DFT results

When NbMo3Co3 [P-6m2] (-2.25% strain along [11-20], no Poisson relaxation) is calculated with EV93, the theoretical band gap Eg is 0.00 eV.
When PdTa2O6 [Cmmm] is calculated with WC, the theoretical band gap Eg is 0.00 eV.
When HfPt2S2Se4 [P3m1] (pressure: 1.5 GPa) is calculated with rMS-RPBEl (remark: doubtful: the gap is so narrow that the bands may be crossed or inverted), the theoretical band gap Eg is 0.09 eV.
When Mg3ZnV2O8 [R-3m] (+1.2% strain applied along the [0001] axis) is calculated with DFT (PBEsol), the theoretical band gap Eg is 0.00 eV.
We ran rVV10 on C7H12Cl6N6O6 [C2] (pressure: 2 GPa) and found that its theoretical band gap Eg is 3.65 eV.
We ran HSE06 hybrid DFT on SnGeSi2O8 [Pm] and found that its theoretical band gap Eg is 4.33 eV.
We ran DFT (PBEsol) on YNbSe4 [C2/c] ((100) biaxial strain, ε = +2.25%) and found that its theoretical band gap Eg is 0.00 eV.
When Zr2Rh4CoNi [Cmmm] is calculated with r2SCAN meta-GGA, the theoretical band gap Eg is 0.00 eV.
When InBiSb2S3Te3 [Cm] (Cm site ordering, fraction of unlike pairs = 100%) is calculated with PBE0, the theoretical band gap Eg is 1.46 eV.
When AgCu2Al [Pm] (-1.2% uniaxial strain along [010]) is calculated with rSCAN, the theoretical band gap Eg is 0.00 eV.
When TaV3Au8 [Immm] is calculated with HSE06 hybrid DFT, the theoretical band gap Eg is 0.00 eV.
We ran WC+SOC on Zr3Pd2NiAl3 [P-62m] (+1% strain applied along the [11-20] axis) and found that its theoretical band gap Eg is 0.00 eV.